First-principles data

[DD-PBE0 on HSE06 geometries] monoclinic zirconium oxide, Te at the O position, charge +1, spin 1/2, on the O site with 3 Zr at a mean 2.09 Å, about C1 symmetry, nucleus: Zr with 6 O at 2.04 to 2.31 Å and 1 Te at 2.71 Å, 2.71 Å from the atom with the most spin (remark: this charge is never the stable one; the sign means little, as η is near 1): quadrupole coupling eQVzz/h of ⁹¹Zr = 25.8 MHz
[DFT-HSE06] ordered Hf₀.₅Zr₀.₅O₂ in Pc, Ga-Ta pair (Ga_{Hf}–Ta_{Hf}), polar orthorhombic phase, Hf and Zr in alternate (001) planes, charge +1, spin 1/2, about C1 symmetry, nucleus: Zr with 7 O at 2.01 to 2.35 Å, 2.35 Å from the atom with the most spin (remark: a lower, rearranged state exists): quadrupole coupling eQVzz/h of ⁹¹Zr = -46.7 MHz, field-gradient asymmetry η = 0.46, net spin on the atom (in its Voronoi cell) = -0.008 electrons, net s spin on the atom (in its PAW sphere) = -0.001 electrons, net d spin on the atom (in its PAW sphere) = -0.006 electrons